First-principles data

formula & symmetry & functional & remark & net magnetic moment [μB per atom] \\
\hline
Mg9Te2Se5S2 & #31 & r2SCAN+rVV10 & - & 0.0 \\
KCa4Co8GaGe7 & #107 & r2SCAN+rVV10 & the magnetic order is undecided & 0.0 \\
Nb2Al2C & P63/mmc & r²SCAN & - & 0.0 \\
Ca2MgRh2 & Immm & r²SCAN & - & 0.0 \\
Mo2GeB2 & P4/mbm & r²SCAN & - & 0.0 \\
Ta5Ga2Sn & Fmmm & r²SCAN & - & 0.0 \\
Mo4PdInN2 & #10 & r²SCAN & - & 0.0 \\
Mg2Si2As3P & #5 & r2SCANh & - & 0.0 \\
SiBCP & Pmm2 & r2SCAN+rVV10 & - & 0.0 \\
Ti3W10C13 & #194 & r²SCAN & - & 0.0 \\
IrO2 & #164 & r²SCAN & the magnetic order is undecided & 0.1 \\
MgHgSi2N4 & #82 & r²SCAN & - & 0.0 \\
Bi3CuO6 & #13 & r2SCAN+U & - & 0.0 \\
Cs4Ca4La10Te15 & #164 & r2SCAN+rVV10 & the magnetic order is undecided & 0.0 \\
NbO(PO4) & #19 & r2SCAN+rVV10 & - & 0.0 \\
NaTlBi2Ti2O8 & P21 & r2SCAN+rVV10 & - & 0.0 \\
Mg2Sc2Sn2O9 & #165 & r²SCAN & - & 0.0 \\
MnFeGe & Pnma & r²SCAN & - & 1.8 \\
NaAl(CO3)(OH)2 & #74 & r²SCAN & - & 0.0 \\
W2Te3Se & Pm & r2SCAN+rVV10 & - & 0.0 \\
KTaSi2O7 & #127 & r²SCAN & - & 0.0 \\
Ba2YAgO3Te & #129 & r²SCAN & - & 0.0 \\
PtInTe & #166 & r2SCAN+rVV10 & - & 0.0 \\
FeIr2Zn2 & #139 & r²SCAN & - & 0.0 \\